Calculated properties

Formula; Symmetry; System; Theory; Result
Hg1 Mg1 Se2; I-42d; temperature: 300, grain: 20; Boltzmann equation in r2SCAN; "BTE-calculated mean phonon thermal conductivity κph at 300 K using the r²SCAN functional 0.71 W/mK; minimum principal component of κph(300 K) from the BTE at the r²SCAN level 0.67 W/mK; lattice thermal conductivity anisotropy ratio κ_max/κ_min at 300 K (BTE, r2SCAN) 1.16; average phonon broadening relative to mode frequency at 300 K from the BTE with the r2SCAN functional 5.22 %; Wigner coherence term as a fraction of the total lattice thermal conductivity at 300 K (r2SCAN, Boltzmann transport) 15.25 %; average lattice thermal conductivity at 300 K for a grain size of 20 nm (r2SCAN) 0.413 W/mK"
Pr2O2Te; I4/mmm; -; DFT-HSE06; enthalpy of formation -3.02 eV per atom
Ge1 Li2 Te4 Tl2; Fmm2; -; HSEsol; magnetic moment 0.00 Bohr magnetons per atom
B1 Fe6 Si2; P-62m; gap: HSE06; Meep, on r2SCAN; "two-pitch best-focus delta of the mask 5.2 nm; dense-line contrast of the mask 96.3 %"
Ga1 Ge1 P1 Sr2; P21/m; -; BSE on r2SCAN; "P K-edge linear dichroism 0.20 Mb; energy of the first P K-edge peak below the conduction band minimum (BSE) -1.2 eV"
Ca1 Sb1 Zr1; P4/nmm; -; DFT-r2SCAN; enthalpy of formation -0.92 eV per atom
O7 Si2 Ti2; C2/m; -; r2SCAN+rVV10, with HSE06's ε∞; wavenumber of the highest vibrational mode at the Brillouin zone center with TO–LO splitting 1257 cm^-1
Rh5 Ta1 Ti6; P4/mmm; -; DFT-r2SCAN; magnetic moment 0.00 Bohr magnetons per atom